{"compound": "TiN(001)/a-HfO2/TiN(001) stack with 5.2 extra O atoms per nm²", "system": "Ti atom (bonded to 2 O at 1.74 to 1.86 Å and 2 N at 1.96 to 2.00 Å; 1.6 Å from the defect's centre; 1.0 Å outside the electrode's outer plane) at a Ti vacancy (in the electrode's outer plane) in a stack", "method": "r2SCAN ΔSCF", "remark": "atoms' shifts narrowly missed their lab check; one small model of the interface; the stack has a lower, rebuilt form; atoms move off their sites", "core-level Ti 2p binding-energy shift (relative to the same atom without the defect) [eV]": 0.21}